RPBE gives Al diffusion along the (11-23)[1-100] symmetric tilt grain boundary in hcp Ru (remark: the same calculation in r2SCAN missed its lab check) a migration energy of the Al–vacancy pair on Ru sites along [1-100] of 1.21 eV, a migration energy of the Al–vacancy pair on Ru sites along [11-2-2] of 1.35 eV, a migration energy of the Al interstitial or interstitialcy along [1-100] of 0.47 eV and a migration energy of the Al interstitial or interstitialcy along [11-2-2] of 1.00 eV.

optB88-vdW//rev-vdW-DF2 gives Rh(CH<sub>2</sub>CHCH<sub>2</sub>)<sub>3</sub> adsorbed on Rh(211) with a precoverage of 2.2 CH<sub>2</sub>CHCH<sub>2</sub> nm⁻² (1.78 nm² cell) (remark: the same calculation in rev-vdW-DF2 missed its lab check on clean surfaces) an energy of adsorption (negative = exothermic) of -2.03 eV.

HSE gives the S<sub>N</sub>–V<sub>B</sub> pair in c-boron nitride (charge +1, spin 1/2, about Cs symmetry, nucleus: B with 4 N at 1.53 to 1.56 Å, 1.53 Å from the atom with the most spin, mean of 2 alike) (remark: may be spin-contaminated) a ¹¹B quadrupolar coupling constant C<sub>Q</sub> of -0.18 MHz, a N↑ − N↓ in the atom's Voronoi cell of -0.007 electrons, a site-projected net spin of s character (PAW sphere) of -0.004 electrons and a p-orbital spin population in the atom's PAW sphere of -0.012 electrons.

r²SCAN+rVV10 gives the reaction O-AlMeCl* + N2H4 → O-AlCl(NHNH2)* + CH4 (co-reactant's ligand exchange; following O-H* + AlMe2Cl → O-AlMeCl* + CH4; the grafted Al is bonded to one O and one OH of the surface) on low-cristobalite SiO<sub>2</sub>(101) carrying 4.9 single (Q³) SiOH groups per 100 Å² (1.63 nm² cell) (remark: not checked against measurements; includes a rearrangement of the surface) an initial-state adsorption energy ΔE<sub>ads</sub> (negative if energetically favourable) of -1.32 eV.

DD-PBE0 on HSE06 geometries gives the C<sub>O</sub>–Si<sub>Hf</sub> pair in hafnia (Pca2<sub>1</sub>, no. 29) (charge -1, spin 1/2, on the O site with 4 Hf at a mean 2.18 Å, about C1 symmetry, nucleus: Hf with 6 O at 2.04 to 2.25 Å and 1 C at 2.32 Å, 2.32 Å from the atom with the most spin) (remark: this charge is never the stable one; the electron may be partly the host's own; the isotropic part lacks core polarization) an A<sub>iso</sub>(¹⁷⁷Hf) of 37.9 MHz and a dipolar ¹⁷⁷Hf hyperfine coupling constant T (A∥ = a<sub>iso</sub> + 2T) of 5.66 MHz.

GGA-PBEsol gives a Rh cluster with 3 atoms on θ-TaN(0001), the next N sites being fully occupied by NH (unreacted with the surface) (remark: the same calculation in r2SCAN+rVV10 missed its lab check; an idealized termination) an energy difference between heaped or upright and flat-lying structures (former minus latter) of 2.89 eV.

r²SCAN gives an O atom (neighbours Zn at 1.84 Å (which has 4 O), Zn at 1.88 Å (4 O), Zn at 1.89 Å (4 O); 3.08 Å from the defect) at an O vacancy holding two H (charge 0; as two H on metals; the missing O was bonded to 4 Zn; nearest metals Zn at 2.0 Å, Zn at 2.1 Å, Zn at 2.4 Å, Zn at 2.8 Å and Zn at 2.9 Å) in a-GaZnO (Ga:Zn = 1:5) (remark: such values missed their lab check; a learned potential made the glass; includes a lasting rearrangement of the glass) a ¹⁷O C_Q of 4.97 MHz and an electric field gradient asymmetry parameter of 0.34.

rev-vdW-DF2 predicts that the reaction Al(CH3CH(CH2)CH3)2(Me-amd)* → Al(CH3CH(CH2)CH3)(Me-amd)* + CH3CH(CH2)CH3* on Al-terminated NiAl(100) (Me-amd: N,N'-dimethylacetamidinate) (remark: this method missed its lab check; the saddle is mainly another motion than the bond's breaking) has an activation energy (E<sub>a</sub>) relative to the adsorbed reactant state of 0.09 eV and a transition-state energy referenced to the vapor-phase reactant of -2.99 eV.

r²SCAN predicts that an O atom (bonded to 4 In; 3.79 Å from the defect) at an O vacancy (charge 0; the missing O was bonded to 4 In; nearest metals In at 1.9 Å, In at 2.3 Å, In at 2.5 Å, In at 2.7 Å and Zn at 3.1 Å) in a-InZnO (In:Zn = 5:1) (remark: not checked against measurements; a learned potential made the glass; it may ionize in a larger cell; with the core hole its sign may differ) has an initial-state O 1s core-level shift (CLS) from the mean O binding energy in the defect-free film of -0.07 eV and a ΔE<sub>B</sub>(O 1s, initial state) with respect to the same site in the defect-free cell of -0.04 eV.

r²SCAN ΔSCF on r²SCAN+rVV10 geometries predicts that a C atom (in C9H17HfN2; bonded to 3 H and N; one of 4 alike) of reacted HfCp(NMe2)3 (split into C9H17FHfN2 (with F from the slab, with no bond to the surface) and C2H6N (on Si)) on silicon (100) surface in the 2×1 reconstruction with one fluorine atom bonded to each dimer atom (coverage 0.85 per nm²) (remark: not checked against measurements; other products may be lower) has a carbon 1s binding energy relative to that of C bonded to 3 H and one N in cyclopentadienyl tris(dimethylamino)hafnium vapour of 0.45 eV, a C 1s core-level shift in the initial-state approximation, referenced to C bonded to 3 H and N in gaseous tris(dimethylamido)cyclopentadienylhafnium of 1.32 eV and a ΔBE_final(C 1s) (screening term, vs C bonded to 3 H and N in gas-phase HfCp(NMe2)3) of -0.87 eV.

ωB97M-V/C-PCM//B3LYP-D4 gives Si–N bond cleavage in the silicon nitride cluster model Si(NHSiH<sub>3</sub>)(NH<sub>2</sub>)<sub>2</sub>-NH<sub>2</sub> by HF with H<sub>3</sub>PO<sub>4</sub> in aqueous solution (3 further explicit waters, etchant at 1 mol/L, its parts already together, associative path) (remark: this method missed its lab check) a ΔG(TS4) vs. separated reactants (Si-O breaks, H transfer, 25 °C) of -9.3 kJ mol⁻¹, a ΔG<sub>IM4</sub> relative to the sum of the isolated reactants (adduct, T = 25 °C) of -71.3 kJ mol⁻¹, a ΔG of TS5 (Si–N cleavage) vs. separated reactants at 25 °C of -45.1 kJ mol⁻¹ and a Gibbs free energy of the product complex relative to the separated reactants at 25 °C of -97.8 kJ mol⁻¹.

HSE06 on r²SCAN geometries gives a primary knock-on nitrogen atom in gallium(III) nitride (P6<sub>3</sub>mc, no. 186) (wurtzite structure, bonded to 4 Ga, 192-atom cell at 0 K, kicked along [0.11 0.08 -0.19 -1], 10° from pointing at a bonded neighbour, on a line that passes 0.3 Å from the Ga atom 1.9 Å ahead, one trajectory after a recoil of 32.6 eV) (remark: not checked against measurements) a stored defect energy after relaxation of 8.04 eV.

PBEsol at r²SCAN's lattice predicts that the O<sub>P</sub>–V<sub>In</sub> pair in zinc blende indium(III) phosphide (charge -2, C3v symmetry, local vibrational mode: the highest of 2, 2-fold degenerate) (remark: the cell may be too small) has a harmonic mode frequency ω (64-site supercell, Brillouin zone sampled at one point) of 400 cm⁻¹.

HISS gives interstitial O near the interface of Al2O3 on Al0.25Ga0.75N(0001) (0.9 Å into the amorphous Al2O3 from interface 1, the Ga face, (0001), of Al0.25Ga0.75N against Al2O3, bonded to 3 Al at charge +1, bonded to 3 Al at charge -2) (remark: one site in one model; the defect moves or rebonds away from this site; its depth differs with its charge; the same calculation in HSE06 missed its lab check) a thermodynamic charge transition level ε(+1/0) referenced to the Al<sub>0.25</sub>Ga<sub>0.75</sub>N valence band maximum of 1.15 eV.

r²SCAN predicts that the recoil ejection of AlF from the surface of initially adsorbate-free Al(110) slab with F added at an areal density of 8.9 nm⁻² (kick along the outward normal to the group AlF as a whole, which has 4 Al-F and 1 Al-Al bonds to the surface and whose Al lies 1.43 Å below the highest atom, 0.90 nm² cell at 0 K) (remark: this method missed its lab check on differences between elements' cohesive energies) has an unrelaxed binding energy of AlF (cost of removal as a neutral unit, all atoms fixed) of 8.36 eV.

HSE06 ΔSCF on r²SCAN+rVV10 geometries predicts that a surface O atom (bonded to H and In; accepting an H bond from O, donating an H bond to O; level with the adsorbate-free surface's top heavy atom) beside the adsorbed product of the step O-Si(OEt)3* + H2O → O-Si(OH)(OEt)2* + EtOH (earlier: Si(OEt)4 binds at O-H and loses OEt as EtOH) on amorphous InGaZnO<sub>4</sub> with a surface OH density of 6.9 nm⁻² (coverage 0.86 per nm²) (remark: its lab check passed, but had no case like this; one small patch, and a learned potential made the glass; the surface is metastable, as it has a lower form; the product may have lower forms) has a binding energy E<sub>b</sub> of the oxygen 1s level with respect to the vacuum level of the surface without adsorbates (calibrated to one measured line) of 535.39 eV and an O 1s core-level shift with respect to the substrate line of 0.86 eV.

rev-vdW-DF2 gives the reaction TiCpCl3* + SiCl3* → TiCpCl2* + SiCl4* on Si-terminated C49-TiSi2(021) (axes a < c < b) (remark: this method missed its lab check; an adsorbed state has a lower form, perhaps behind a barrier; a lower path, on which other bonds change too, may exist) an E<sub>act</sub> vs. separately adsorbed reactants of 1.52 eV.

HSE predicts that the Sc<sub>Hf</sub>–Si<sub>Hf</sub> pair in ordered Hf<sub>0.5</sub>Zr<sub>0.5</sub>O<sub>2</sub> (Pc, no. 7) (polar orthorhombic phase, Hf and Zr in alternate (001) planes, charge 0, spin 1/2, about C1 symmetry, nucleus: O with 1 Si at 1.76 Å, 1 Zr at 2.50 Å and 1 Sc at 2.80 Å, with the most spin) (remark: a lower, rearranged state exists) has a ¹⁷O HFC principal value A<sub>ii</sub> (lowest in magnitude) of 64.1 MHz, an oxygen-17 hyperfine interaction tensor eigenvalue with the middle absolute value of 64.7 MHz, a ¹⁷O A-tensor eigenvalue of largest magnitude of -278 MHz and a core-polarization contribution to the ¹⁷O isotropic hyperfine coupling constant of 97.9 MHz.

B2GP-PLYP-D3(BJ)//ωB97X-D3(BJ) predicts that the gas-phase dissociative electron attachment e⁻ + Hf(OMe)4(py) → Hf(OMe)4⁻ + pyridine (py: pyridine) (remark: not checked against measurements) has a reaction threshold energy from thermochemistry at 0 K of 1.54 eV.

optB88-vdW//rev-vdW-DF2 predicts that Co(CH3N(CH2)CH2CH2N(CH3)CH3) adsorbed on Al/Co-terminated CoAl(110) precovered with 2.2 I per nm² (0.91 nm² cell) (remark: the same calculation in rev-vdW-DF2 missed its lab check on clean surfaces) has a ΔE<sub>form</sub> (ref. Co(s), CH<sub>4</sub>(g), NH<sub>3</sub>(g), H<sub>2</sub>(g)) of 5.05 eV and a shift in adsorption energy vs. the clean surface (positive if weaker) of -0.09 eV.

PBE0-D3(BJ)//ωB97X-D3(BJ) gives the gas-phase dissociative ionization e⁻ + RhCp(vtms)(CO) → RhCp(CO)⁺ + SiMe3(vinyl) + 2 e⁻ (vtms: vinyltrimethylsilane) (remark: not checked against measurements) a reaction threshold energy from thermochemistry at 0 K of 8.89 eV.

RPBE predicts that Nb_1 on Cu(111) (remark: the same calculation in r2SCAN+rVV10 missed its lab check on barriers) has a ΔE<sub>hop</sub>, easy direction of 0.014 eV.

r²SCAN+rVV10 gives the removal of one surface atom as AlF3(g) on AlN(10-10), with one F on each top Al and one H on each top N, after replacing 3.2 N per nm² by 3 F each (0.93 nm² cell) (remark: not checked against measurements; a rebuilt layer, which a real surface needn't reach; an upper bound) a lowest-energy removal cost among the sites examined, any ligands taken off the surface of 2.50 eV.

r²SCAN + Landauer transport gives substitutional Ti on the Ru site at the Σ5(210)[001] symmetric tilt grain boundary of CsCl-type RuAl (0.84 solute atoms per nm²) (remark: this method missed its lab check on pure metals' clean boundaries; may not be converged) a Δγ<sub>GB</sub> (specific resistance change from the clean GB) of 0.35 fΩ m², a RA of 2.15 fΩ m², an average reflection probability R of 74.2 % and a Landauer conductance per unit area of 0.3446 ×10¹⁵ S/m².